{"formula": "Th2CH2", "sg": "P-3m1", "xc": "r2SCAN+D4", "ρ_0λ [10⁻¹⁶ Ω m²]": 23.2, "ρλ figure of merit along the optimum axis [10⁻¹⁶ Ω m²]": 20.1, "resistivity–mean free path product along the least favorable axis [10⁻¹⁶ Ω m²]": 25.2, "spin polarization P of the electric current (P < 0 for minority spin) [%]": 0.00}
{"formula": "Cs₇GaAs₂", "sg": "Immm", "xc": "r²SCAN", "ρ_0λ [10⁻¹⁶ Ω m²]": 75.9, "ρλ figure of merit along the optimum axis [10⁻¹⁶ Ω m²]": 46.1, "resistivity–mean free path product along the least favorable axis [10⁻¹⁶ Ω m²]": 129.8, "spin polarization P of the electric current (P < 0 for minority spin) [%]": 0.00}